{"formula": "Cr-doped zinc-blende GaN (16.7% of cations replaced)", "case": "cell and ions relaxed to zero stress, single Ga₄₀Cr₈N₄₈ SQS cell", "xc": "LDA", "remark": "not checked against measurements; a structure has almost no gap, so the k-mesh may be too coarse", "ΔE vs. wurtzite (B4) [meV per formula unit]": -23.3}